With r2SCAN + spin-orbit coupling, we obtain for CsH2I [Pmmn, no. 59] a magnitude of the valence-band spin splitting of 0.00 meV, a coefficient α of the SOC-induced valence-band spin splitting of 0.00 eV Å, a CB spin splitting of 0.00 meV and a SOC-induced spin-splitting parameter α (conduction band) of 0.00 eV Å.
Calculations on Ag3P11 [Cm, no. 8] with r2SCAN + spin-orbit coupling yield a magnitude of the valence-band spin splitting of 1 meV, a coefficient α of the SOC-induced valence-band spin splitting of 0.08 eV Å and a CB spin splitting of 2 meV.
With r2SCAN + spin-orbit coupling, we obtain for K3Y2ScSe6 [C2/m, no. 12] a magnitude of the valence-band spin splitting of 0.00 meV, a coefficient α of the SOC-induced valence-band spin splitting of 0.00 eV Å, a CB spin splitting of 0.00 meV and a SOC-induced spin-splitting parameter α (conduction band) of 0.00 eV Å.
Calculations on AgScSe2 [P-42_1m, no. 113] with r2SCAN + spin-orbit coupling yield a magnitude of the valence-band spin splitting of 0.00 meV, a coefficient α of the SOC-induced valence-band spin splitting of 0.10 eV Å and a CB spin splitting of 0.00 meV.
Calculations on RbK2AlP2 [Ibam, no. 72] with r2SCAN + spin-orbit coupling yield a magnitude of the valence-band spin splitting of 0.00 meV, a coefficient α of the SOC-induced valence-band spin splitting of 0.00 eV Å, a CB spin splitting of 0.00 meV and a SOC-induced spin-splitting parameter α (conduction band) of 0.00 eV Å.
With r2SCAN + spin-orbit coupling, we obtain for RbTlGeOS2 [C2/m, no. 12] a magnitude of the valence-band spin splitting of 0.00 meV, a coefficient α of the SOC-induced valence-band spin splitting of 0.00 eV Å, a CB spin splitting of 0.00 meV and a SOC-induced spin-splitting parameter α (conduction band) of 0.00 eV Å.
Calculations on La2MgPdO6 [R-3, no. 148] with r2SCAN + spin-orbit coupling yield a magnitude of the valence-band spin splitting of 0.00 meV, a coefficient α of the SOC-induced valence-band spin splitting of 0.00 eV Å, a CB spin splitting of 0.00 meV and a SOC-induced spin-splitting parameter α (conduction band) of 0.00 eV Å.
Calculations on ordered In0.5Ga0.25Al0.25S [I-4, no. 82] with r2SCAN + spin-orbit coupling yield a magnitude of the valence-band spin splitting of 0.00 meV and a CB spin splitting of 150 meV.
With r2SCAN + spin-orbit coupling, we obtain for Li3TeS3Br [R3m, no. 160] a magnitude of the valence-band spin splitting of 27 meV and a CB spin splitting of 12 meV.
With r2SCAN + spin-orbit coupling, we obtain for LaNb3O9 [P2_1/m, no. 11] a magnitude of the valence-band spin splitting of 0.00 meV, a coefficient α of the SOC-induced valence-band spin splitting of 0.00 eV Å, a CB spin splitting of 0.00 meV and a SOC-induced spin-splitting parameter α (conduction band) of 0.00 eV Å.
Calculations on RbCaPbF7 [Cmcm, no. 63] with r2SCAN + spin-orbit coupling yield a magnitude of the valence-band spin splitting of 0.00 meV, a coefficient α of the SOC-induced valence-band spin splitting of 0.00 eV Å, a CB spin splitting of 0.00 meV and a SOC-induced spin-splitting parameter α (conduction band) of 0.00 eV Å.
Calculations on SrCaZnSbP [Cmc21] with r2SCAN + spin-orbit coupling yield a magnitude of the valence-band spin splitting of 15 meV, a coefficient α of the SOC-induced valence-band spin splitting of 0.75 eV Å and a CB spin splitting of 4 meV.